DFT results

| Compound | Symmetry | System | Functional | Remark | Result |
|---|---|---|---|---|---|
| In₅N₃P₂ | R3̄m | - | DFT (PBEsol) | - | incompressibility 123 GPa |
| Cs2MoOF5 | I4mm | - | r2SCAN+SOC | - | magnetic moment per atom 0.11 Bohr magnetons per atom |
| TaIr₂Au | Immm | - | hybrid DFT (HSE06) | - | theoretical band gap Eg 0.00 eV |
| PbTiF₆ | Fm3̄m | using the CaTiF₆ cell parameters | vdW-DF-cx | without LO-TO splitting | highest Γ-point phonon frequency 743 cm-1 |
| half-Heusler TiPtGe | F4̄3m | - | DFT (PBEsol) | - | frequency of the lowest Γ-point optical mode (negative values denote imaginary frequencies) 199.3 cm-1 |
| LaPd₂Pt₂Ag | Imm2 | - | DFT (PBEsol) | - | elastic Debye temperature θD 273.9 K |
| BaNiZn | P6̄m2 | - | DFT (LDA) | - | E_form -0.07 eV per atom |
| In₅N₂AsSb₂ | Cm | - | DFT (PBEsol) | - | elastic Debye temperature θD 228.6 K |
| LaNi₃Cu₂ | P6/mmm | biaxial ε∥ = +1.2%, (0001) plane | DFT (PBEsol) | - | mean density of states in a window of roughly ±0.2 eV centred on EF 0.581 states/eV per atom; strain energy 3.182 meV/atom; mean in-plane stress σ∥ (positive = tensile) 2.984 GPa |
| B19 TiPt | Pmma | - | PBEsol+DMFT | - | largest screened d-shell local moment in the paramagnetic phase 0.219 Bohr magnetons; largest instantaneous d-shell magnetic moment 1.614 Bohr magnetons; quasiparticle mass renormalisation 1.208 |
| BaSr₃Pt₂I₂ | Pm | - | WC | - | theoretical band gap Eg 0.00 eV |
| orthorhombic copper germanium selenide | - | biaxial ε∥ = +0.5%, (001) plane | hybrid DFT (HSE06) | - | strain energy 0.262 meV/atom; mean in-plane stress σ∥ (positive = tensile) 0.385 GPa |